{"compound": "beta-Ga2O3", "system": "Cu at the Ga position (Cu_Ga), charge state +1, total spin 3/2, Ga site with CN = 6 (avg. Ga–O 2.00 Å), point group ≈ Cs", "method": "r2SCAN on HSE06 geometries", "net unpaired spin on all copper atoms combined [electrons]": 1.02, "net unpaired spin on all gallium atoms combined [electrons]": -0.02, "net unpaired spin on all oxygen atoms combined [electrons]": 2.00}
{"compound": "sinoite (Si2N2O)", "system": "Cu at the Si position (Cu_Si), charge state 0, total spin 3/2, approximate point group C1", "method": "HSE06 hybrid DFT", "net unpaired spin on all copper atoms combined [electrons]": 0.94, "net unpaired spin on all nitrogen atoms combined [electrons]": 1.78, "net unpaired spin on all oxygen atoms combined [electrons]": 0.23, "net unpaired spin on all silicon atoms combined [electrons]": 0.05}